Calculations on Co2NiSe4 (No. 227) (ε_biax = -1% in the (001) plane) with GGA-PBEsol yield a density of 7.202 g/cm³, a mean distance to the nearest neighbour of 2.272 Å, a shortest distance from Ni to its first shell of neighbours of 2.247 Å, a longest distance from Ni to its first shell of neighbours of 2.247 Å and a strain normal to the (001) plane of 0.919 %.

Calculations on wurtzite InN (No. 186) with GGA-PBE yield a density of 6.647 g/cm³, a mean distance to the nearest neighbour of 2.184 Å, a lattice constant a of 3.583 Å, a lattice constant c of 5.790 Å and a mean distance from the In site to its 4 nearest neighbours of 2.187 Å. Measurements on it find a density of 6.88 g/cm³ (wurtzite, 300 K) and a = 3.54, c = 5.704 Å (hexagonal).

Calculations on O6Pb2TiZr (No. 123) with GGA-PBEsol yield a density of 8.187 g/cm³, a mean distance to the nearest neighbour of 2.138 Å, a lattice constant a of 4.053 Å, a lattice constant c of 8.020 Å and a mean distance from the Pb site to its 12 nearest neighbours of 2.856 Å.

Calculations on NbO2 (No. 160) with PBE+D3(BJ) yield a density of 5.635 g/cm³, a mean distance to the nearest neighbour of 2.075 Å, a lattice constant a of 2.964 Å, a lattice constant c of 14.52 Å and a mean distance from the O site to its 3 nearest neighbours of 2.075 Å. Measurements on NbO2 (tetragonal, I41/a) find a density of 5.9 g/cm³ (theoretical density).

With GGA-PBEsol, we obtain for YScN2 (C2/m) a density of 5.267 g/cm³, a mean distance to the nearest neighbour of 2.263 Å, a lattice constant a of 10.94 Å, a lattice constant b of 3.311 Å, a lattice constant c of 9.321 Å and a β of the conventional cell of 115.0 °.

With r²SCAN, we obtain for AlIn3P4 (No. 8) a density of 4.232 g/cm³, a mean distance to the nearest neighbour of 2.461 Å, a lattice constant a of 15.18 Å, a lattice constant b of 4.086 Å, a lattice constant c of 7.077 Å and a β of the conventional cell of 117.7 °.

With r²SCAN, we obtain for N4Nb3Ta (No. 25) a density of 9.865 g/cm³ and a mean distance to the nearest neighbour of 2.223 Å.

Calculations on Pt2GeSi (P4/mmm) with GGA-PBE yield a density of 13.22 g/cm³, a mean distance to the nearest neighbour of 2.715 Å, a lattice constant a of 4.453 Å, a lattice constant c of 3.109 Å and a mean distance from the Pt site to its 8 nearest neighbours of 2.715 Å.

With GGA-PBEsol, we obtain for zinc-blende CdSe a density of 5.627 g/cm³, a mean distance to the nearest neighbour of 2.637 Å, a lattice constant a of 6.090 Å and a mean distance from the Se site to its 4 nearest neighbours of 2.637 Å. Experimentally, it has a density of 5.674 g/cm³ (sphalerite) and a = 6.077 Å (zinc blende).

Calculations on AlO3Y (No. 155) with GGA-PBE yield a density of 4.668 g/cm³, a mean distance to the nearest neighbour of 2.027 Å, a lattice constant a of 5.380 Å, a lattice constant c of 13.96 Å and a mean distance from the Y site to its 6 nearest neighbours of 2.278 Å. In experiments on AlO3Y (Pnma), the density is 5.37 g/cm³ (298 K, Ce-activated).

With GGA-PBEsol, we obtain for AuGaSeTe (No. 24) a density of 7.333 g/cm³, a mean distance to the nearest neighbour of 2.543 Å, a lattice constant a of 6.014 Å, a lattice constant b of 6.067 Å, a lattice constant c of 11.75 Å and a mean distance from the Au site to its 4 nearest neighbours of 2.641 Å.

With GGA-PBE, we obtain for Li2Pd3SSe8 (R-3m) a density of 5.410 g/cm³, a mean distance to the nearest neighbour of 2.531 Å, a lattice constant a of 7.660 Å, a lattice constant c of 18.07 Å and a mean distance from the Se site to its first shell of neighbours of 2.544 Å.